{"compound": "wurtzite beryllium oxide", "system": "Mo hopping between interstitial positions, q=+2, unpaired electrons: 2", "method": "HSE06", "2D migration barrier in the (0 0 1) plane [eV]": 1.73}
{"compound": "ZnSnSbP", "space_group": "I-42d", "system": "statistically disordered mixed crystal", "method": "HSE06", "Ec(k) − E_VBM at zone-boundary k = (0.5, 0.5, 0) [eV]": 1.11, "Ec(k) − E_VBM at zone-boundary k = (0, 0, 1) [eV]": 1.32, "band gap from the valence band maximum to the conduction band edge near k = (0, 0, 0.69) [eV]": 1.36}